DFT (r2SCAN) gives an In atom (neighbours O at 2.08, 2.17, 2.18, 2.19 and 2.22 Å; nearest metal Zn at 2.92 Å; 2.35 Å from the defect) at an O vacancy (charge +1; the missing O was bonded to 2 In, 1 Ga and 1 Zn; nearest metals Ga at 1.7 Å, In at 2.4 Å, Zn at 2.6 Å, In at 2.8 Å and Zn at 3.2 Å) in InGaZnO4 with an amorphous structure (remark: not checked against measurements; a learned potential made the glass; this method's Ga and In couplings were 30 to 70% too small in two measured radicals; the isotropic part lacks core polarization; this form is never the stable one in HSE06) a ¹¹⁵In isotropic hyperfine coupling constant of 496 MHz, a ¹¹⁵In A-tensor principal value (smallest by absolute value) of 475 MHz, a principal hyperfine parameter Aii of ¹¹⁵In (second largest in magnitude) of 477 MHz and a ¹¹⁵In hyperfine interaction along the principal axis of strongest coupling of 536 MHz.
DFT (r2SCAN) gives an In atom (neighbours O at 2.05, 2.06, 2.11, 2.19 and 2.27 Å; nearest metal Ga at 3.24 Å; 4.85 Å from the defect) at an O vacancy holding two H (charge +1; as H2; the missing O was bonded to 1 In and 2 Ga; nearest metals Ga at 1.9 Å, Ga at 2.2 Å, In at 2.4 Å, Ga at 3.3 Å and Ga at 3.6 Å) in amorphous indium gallium oxide with an atomic In:Ga ratio of 1:5 (remark: not checked against measurements; a learned potential made the glass; this method's Ga and In couplings were 30 to 70% too small in two measured radicals; the isotropic part lacks core polarization; this form is never the stable one in HSE06) a ¹¹⁵In isotropic hyperfine coupling constant of 174 MHz, a ¹¹⁵In A-tensor principal value (smallest by absolute value) of 172 MHz, a principal hyperfine parameter Aii of ¹¹⁵In (second largest in magnitude) of 172 MHz and a ¹¹⁵In hyperfine interaction along the principal axis of strongest coupling of 178 MHz.
DFT (r2SCAN) predicts that an In atom (neighbours O at 2.04, 2.06, 2.11 and 2.18 Å; nearest metal Ga at 3.06 Å; 2.29 Å from the defect) at an O vacancy (charge +1; the missing O was bonded to 2 In, 1 Ga and 1 Zn; nearest metals Ga at 1.6 Å, In at 2.2 Å, In at 2.3 Å, Zn at 2.6 Å and Ga at 3.2 Å) in amorphous oxide with a metal composition of In:Ga:Zn = 3:1:1 (remark: not checked against measurements; a learned potential made the glass; the structure isn't a minimum in HSE06; it may ionize in a larger cell; this method's Ga and In couplings were 30 to 70% too small in two measured radicals; the isotropic part lacks core polarization; this form is never the stable one in HSE06) has a ¹¹⁵In isotropic hyperfine coupling constant of 247 MHz, a ¹¹⁵In A-tensor principal value (smallest by absolute value) of 240 MHz, a principal hyperfine parameter Aii of ¹¹⁵In (second largest in magnitude) of 242 MHz and a ¹¹⁵In hyperfine interaction along the principal axis of strongest coupling of 258 MHz.
HSE06 on r2SCAN geometries predicts that an In atom (neighbours O at 2.15, 2.19, 2.20, 2.21, 2.21 and 2.29 Å; nearest metal Zn at 2.98 Å; 5.6 Å from the defect) at an O vacancy (charge +1; the missing O was bonded to 2 In and 1 Zn; nearest metals In at 2.0 Å, Zn at 2.1 Å, In at 2.3 Å, In at 3.1 Å and Zn at 3.8 Å) in amorphous indium zinc oxide with an atomic In:Zn ratio of 1:1 (remark: not checked against measurements; a learned potential made the glass; it may ionize in a larger cell; this method's Ga and In couplings were 30 to 70% too small in two measured radicals; the isotropic part lacks core polarization; this form is never the stable one in HSE06) has a ¹¹⁵In isotropic hyperfine coupling constant of 64.1 MHz, a ¹¹⁵In A-tensor principal value (smallest by absolute value) of 62.5 MHz, a principal hyperfine parameter Aii of ¹¹⁵In (second largest in magnitude) of 62.7 MHz and a ¹¹⁵In hyperfine interaction along the principal axis of strongest coupling of 67.1 MHz.
LAK on r2SCAN geometries predicts that an In atom (neighbours O at 2.12, 2.12, 2.13, 2.21 and 2.21 Å; nearest metal In at 3.15 Å; 2.12 Å from the defect) at an O vacancy (charge +1; the missing O was bonded to 2 In and 1 Ga; nearest metals In at 1.8 Å, In at 2.1 Å, Ga at 2.6 Å, Ga at 3.2 Å and Ga at 3.4 Å) in amorphous indium gallium oxide with an atomic In:Ga ratio of 2:1 (remark: not checked against measurements; a learned potential made the glass; the isotropic part lacks core polarization; this form is never the stable one in HSE06) has a ¹¹⁵In isotropic hyperfine coupling constant of 340 MHz, a ¹¹⁵In A-tensor principal value (smallest by absolute value) of 304 MHz, a principal hyperfine parameter Aii of ¹¹⁵In (second largest in magnitude) of 309 MHz and a ¹¹⁵In hyperfine interaction along the principal axis of strongest coupling of 406 MHz.
HSE06 on r2SCAN geometries gives an In atom (neighbours O at 2.06, 2.07, 2.08, 2.18 and 2.28 Å; nearest metal Ga at 3.27 Å; 4.31 Å from the defect) at an O vacancy (charge +1; the missing O was bonded to 2 In and 2 Zn; nearest metals Zn at 2.0 Å, In at 2.1 Å, In at 2.4 Å, Zn at 2.8 Å and In at 3.4 Å) in amorphous In-Ga-Zn oxide (In:Ga:Zn = 2:1:3) (remark: not checked against measurements; a learned potential made the glass; it may ionize in a larger cell; this method's Ga and In couplings were 30 to 70% too small in two measured radicals; the isotropic part lacks core polarization; this form is never the stable one in HSE06) a ¹¹⁵In isotropic hyperfine coupling constant of 116 MHz, a ¹¹⁵In A-tensor principal value (smallest by absolute value) of 115 MHz, a principal hyperfine parameter Aii of ¹¹⁵In (second largest in magnitude) of 115 MHz and a ¹¹⁵In hyperfine interaction along the principal axis of strongest coupling of 117 MHz.
LAK on r2SCAN geometries gives an In atom (neighbours O at 2.03, 2.06, 2.13 and 2.14 Å; nearest metal Zn at 3.12 Å; 2.73 Å from the defect) at an O vacancy (charge +1; the missing O was bonded to 3 In and 1 Zn; nearest metals Zn at 1.9 Å, In at 2.1 Å, In at 2.4 Å, In at 2.7 Å and Zn at 3.6 Å) in amorphous oxide with a metal composition of In:Ga:Zn = 1:1:2 (remark: not checked against measurements; a learned potential made the glass; it may ionize in a larger cell; the isotropic part lacks core polarization; this form is never the stable one in HSE06) a ¹¹⁵In isotropic hyperfine coupling constant of 113 MHz, a ¹¹⁵In A-tensor principal value (smallest by absolute value) of 111 MHz, a principal hyperfine parameter Aii of ¹¹⁵In (second largest in magnitude) of 113 MHz and a ¹¹⁵In hyperfine interaction along the principal axis of strongest coupling of 115 MHz.
DFT (r2SCAN) predicts that an In atom (neighbours O at 2.13, 2.14, 2.15, 2.16 and 2.18 Å; nearest metal Zn at 2.92 Å; 4.47 Å from the defect) at interstitial H (charge 0; as H on metal; nearest metals Zn at 1.8 Å, In at 2.0 Å, Zn at 2.8 Å, Zn at 2.9 Å and Zn at 3.0 Å) in amorphous indium zinc oxide with an atomic In:Zn ratio of 1:5 (remark: a learned potential made the glass; the structure isn't a minimum in HSE06; this method's Ga and In couplings were 30 to 70% too small in two measured radicals; the isotropic part lacks core polarization; this form is never the stable one in HSE06) has a ¹¹⁵In isotropic hyperfine coupling constant of -22.9 MHz, a ¹¹⁵In A-tensor principal value (smallest by absolute value) of -20.6 MHz, a principal hyperfine parameter Aii of ¹¹⁵In (second largest in magnitude) of -23.8 MHz and a ¹¹⁵In hyperfine interaction along the principal axis of strongest coupling of -24.3 MHz.
DFT (r2SCAN) gives an In atom (neighbours O at 2.11, 2.13, 2.14, 2.15 and 2.24 Å; nearest metal Zn at 3.23 Å; 5.23 Å from the defect) at an O vacancy (charge +1; the missing O was bonded to 2 Ga and 2 Zn; nearest metals Ga at 1.9 Å, Zn at 2.4 Å, Zn at 2.4 Å, Ga at 2.7 Å and Ga at 3.5 Å) in amorphous oxide with a metal composition of In:Ga:Zn = 1:3:6 (remark: not checked against measurements; a learned potential made the glass; this method's Ga and In couplings were 30 to 70% too small in two measured radicals; the isotropic part lacks core polarization; this form is never the stable one in HSE06) a ¹¹⁵In isotropic hyperfine coupling constant of 24.7 MHz, a ¹¹⁵In A-tensor principal value (smallest by absolute value) of 23.9 MHz, a principal hyperfine parameter Aii of ¹¹⁵In (second largest in magnitude) of 24.1 MHz and a ¹¹⁵In hyperfine interaction along the principal axis of strongest coupling of 26.2 MHz.
DFT (r2SCAN) gives an In atom (neighbours O at 2.09, 2.14, 2.17, 2.19 and 2.21 Å; nearest metal Ga at 3.12 Å; 2.58 Å from the defect) at an O vacancy (charge +1; the missing O was bonded to 1 In and 2 Ga; nearest metals Ga at 1.9 Å, In at 2.6 Å, Ga at 2.8 Å, In at 3.2 Å and Ga at 3.5 Å) in amorphous oxide with a metal composition of In:Ga:Zn = 2:3:1 (remark: not checked against measurements; a learned potential made the glass; it may ionize in a larger cell; this method's Ga and In couplings were 30 to 70% too small in two measured radicals; the isotropic part lacks core polarization; this form is never the stable one in HSE06) a ¹¹⁵In isotropic hyperfine coupling constant of 341 MHz, a ¹¹⁵In A-tensor principal value (smallest by absolute value) of 332 MHz, a principal hyperfine parameter Aii of ¹¹⁵In (second largest in magnitude) of 333 MHz and a ¹¹⁵In hyperfine interaction along the principal axis of strongest coupling of 359 MHz.
DFT (r2SCAN) gives an In atom (neighbours O at 2.10, 2.11, 2.12, 2.16 and 2.21 Å; nearest metal Zn at 2.92 Å; 2.45 Å from the defect) at an O vacancy (charge +1; the missing O was bonded to 1 In, 2 Ga and 1 Zn; nearest metals Ga at 1.8 Å, Zn at 2.3 Å, Ga at 2.4 Å, In at 2.5 Å and Ga at 3.6 Å) in amorphous oxide with a metal composition of In:Ga:Zn = 1:2:1 (remark: not checked against measurements; a learned potential made the glass; this method's Ga and In couplings were 30 to 70% too small in two measured radicals; the isotropic part lacks core polarization; this form is never the stable one in HSE06) a ¹¹⁵In isotropic hyperfine coupling constant of 89.0 MHz, a ¹¹⁵In A-tensor principal value (smallest by absolute value) of 83.0 MHz, a principal hyperfine parameter Aii of ¹¹⁵In (second largest in magnitude) of 83.0 MHz and a ¹¹⁵In hyperfine interaction along the principal axis of strongest coupling of 100 MHz.
LAK on r2SCAN geometries gives an In atom (neighbours O at 2.08, 2.08, 2.10 and 2.36 Å; H at 1.96 and 2.10 Å; nearest metal Zn at 2.96 Å; 1.91 Å from the defect) at an O vacancy holding two H (charge +1; as two H on metals; the missing O was bonded to 1 In and 3 Zn; nearest metals Zn at 1.7 Å, In at 1.9 Å, Zn at 2.2 Å, Zn at 2.7 Å and In at 3.2 Å) in amorphous indium zinc oxide with an atomic In:Zn ratio of 1:2 (remark: a learned potential made the glass; the isotropic part lacks core polarization; this form is never the stable one in HSE06) a ¹¹⁵In isotropic hyperfine coupling constant of -175 MHz, a ¹¹⁵In A-tensor principal value (smallest by absolute value) of -158 MHz, a principal hyperfine parameter Aii of ¹¹⁵In (second largest in magnitude) of -179 MHz and a ¹¹⁵In hyperfine interaction along the principal axis of strongest coupling of -189 MHz.
DFT (r2SCAN) gives an In atom (neighbours O at 2.08, 2.09, 2.18, 2.21 and 2.46 Å; nearest metal Zn at 2.99 Å; 2.4 Å from the defect) at an O vacancy (charge +1; the missing O was bonded to 4 In; nearest metals In at 1.7 Å, In at 2.2 Å, In at 2.3 Å, In at 2.4 Å and Zn at 3.7 Å) in amorphous oxide with a metal composition of In:Ga:Zn = 5:1:6 (remark: not checked against measurements; a learned potential made the glass; it may ionize in a larger cell; this method's Ga and In couplings were 30 to 70% too small in two measured radicals; the isotropic part lacks core polarization; this form is never the stable one in HSE06) a ¹¹⁵In isotropic hyperfine coupling constant of 486 MHz, a ¹¹⁵In A-tensor principal value (smallest by absolute value) of 479 MHz, a principal hyperfine parameter Aii of ¹¹⁵In (second largest in magnitude) of 482 MHz and a ¹¹⁵In hyperfine interaction along the principal axis of strongest coupling of 497 MHz.
LAK on r2SCAN geometries predicts that an In atom (neighbours O at 2.06, 2.09, 2.10 and 2.18 Å; nearest metal In at 3.20 Å; 2.05 Å from the defect) at an O vacancy (charge +1; the missing O was bonded to 3 In; nearest metals In at 1.7 Å, In at 2.1 Å, In at 2.7 Å, In at 3.0 Å and In at 3.5 Å) in amorphous oxide with a metal composition of In:Ga:Zn = 10:1:1 (remark: not checked against measurements; a learned potential made the glass; the structure isn't a minimum in HSE06; the isotropic part lacks core polarization; this form is never the stable one in HSE06) has a ¹¹⁵In isotropic hyperfine coupling constant of 265 MHz, a ¹¹⁵In A-tensor principal value (smallest by absolute value) of 221 MHz, a principal hyperfine parameter Aii of ¹¹⁵In (second largest in magnitude) of 226 MHz and a ¹¹⁵In hyperfine interaction along the principal axis of strongest coupling of 348 MHz.
HSE06 on r2SCAN geometries gives an In atom (neighbours O at 2.12, 2.13, 2.13, 2.15 and 2.18 Å; nearest metal Zn at 2.98 Å; 4.74 Å from the defect) at an O vacancy (charge +1; the missing O was bonded to 1 In and 2 Zn; nearest metals In at 1.7 Å, Zn at 2.1 Å, Zn at 2.7 Å, In at 3.6 Å and In at 3.6 Å) in amorphous indium zinc oxide with an atomic In:Zn ratio of 5:1 (remark: not checked against measurements; a learned potential made the glass; this method's Ga and In couplings were 30 to 70% too small in two measured radicals; the isotropic part lacks core polarization; this form is never the stable one in HSE06) a ¹¹⁵In isotropic hyperfine coupling constant of 66.3 MHz, a ¹¹⁵In A-tensor principal value (smallest by absolute value) of 63.5 MHz, a principal hyperfine parameter Aii of ¹¹⁵In (second largest in magnitude) of 63.6 MHz and a ¹¹⁵In hyperfine interaction along the principal axis of strongest coupling of 71.7 MHz.
HSE06 on r2SCAN geometries predicts that an In atom (neighbours O at 2.05, 2.11, 2.15, 2.23, 2.30 and 2.62 Å; nearest metal Ga at 3.18 Å; 4.9 Å from the defect) at an O vacancy (charge +1; the missing O was bonded to 3 In and 1 Zn; nearest metals In at 2.2 Å, In at 2.3 Å, Zn at 2.6 Å, In at 2.6 Å and Ga at 3.3 Å) in amorphous oxide with a metal composition of In:Ga:Zn = 4:1:1 (remark: not checked against measurements; a learned potential made the glass; it may ionize in a larger cell; this method's Ga and In couplings were 30 to 70% too small in two measured radicals; the isotropic part lacks core polarization; this form is never the stable one in HSE06) has a ¹¹⁵In isotropic hyperfine coupling constant of 111 MHz, a ¹¹⁵In A-tensor principal value (smallest by absolute value) of 110 MHz, a principal hyperfine parameter Aii of ¹¹⁵In (second largest in magnitude) of 110 MHz and a ¹¹⁵In hyperfine interaction along the principal axis of strongest coupling of 113 MHz.
HSE06 on r2SCAN geometries gives an In atom (neighbours O at 2.13, 2.22, 2.22 and 2.25 Å; H at 1.95 Å; nearest metal Zn at 3.15 Å; 1.95 Å from the defect) at an O vacancy holding one H (charge 0; as H on metal; the missing O was bonded to 2 In and 2 Zn; nearest metals In at 1.9 Å, In at 2.2 Å, Zn at 2.3 Å, Zn at 2.5 Å and In at 3.5 Å) in amorphous oxide with a metal composition of In:Ga:Zn = 1:1:4 (remark: not checked against measurements; a learned potential made the glass; it may ionize in a larger cell; this method's Ga and In couplings were 30 to 70% too small in two measured radicals; the isotropic part lacks core polarization; this form is never the stable one in HSE06) a ¹¹⁵In isotropic hyperfine coupling constant of 1090 MHz, a ¹¹⁵In A-tensor principal value (smallest by absolute value) of 1035 MHz, a principal hyperfine parameter Aii of ¹¹⁵In (second largest in magnitude) of 1037 MHz and a ¹¹⁵In hyperfine interaction along the principal axis of strongest coupling of 1198 MHz.
DFT (r2SCAN) predicts that the metal with the most spin at an O vacancy (charge +1) in amorphous indium zinc oxide with an atomic In:Zn ratio of 1:3 (remark: not checked against measurements; a learned potential made the glass; this method's Ga and In couplings were 30 to 70% too small in two measured radicals; the isotropic part lacks core polarization; such forms are almost never the stable ones; most sites may ionize in a larger cell) has an isotropic ¹¹⁵In hyperfine coupling (mean over 6 sites where that is In) of 2978 MHz, a minimum ¹¹⁵In a_iso across the 6 sites where that metal is indium of 1970 MHz, an isotropic part of the ¹¹⁵In hyperfine tensor (highest across 6 sites where the atom concerned is In) of 3999 MHz and a scatter (1σ) of the isotropic ¹¹⁵In hyperfine coupling (over 6 sites where that is In) of 712 MHz.